Calculations on monoclinic Ga$_2$InAl$_5$Te$_3$Se$_5$ (Pm, No. 6) with MACE-MPA-0+D3(BJ) (machine-learned potential) yield a volume of 27.4 Å³/atom.